1. Ta2Co5NiAl4 (I4/mmm): PBEsol longitudinal speed of sound in a polycrystal 6.106 km/s, transverse speed of sound in a polycrystal 3.384 km/s, elastic Debye temperature 488.7 K
2. BeCd3Te4 (P-43m): PET-MAD-S 1.6 (machine-learned potential) longitudinal speed of sound in a polycrystal 3.417 km/s, transverse speed of sound in a polycrystal 1.768 km/s, elastic Debye temperature 186.6 K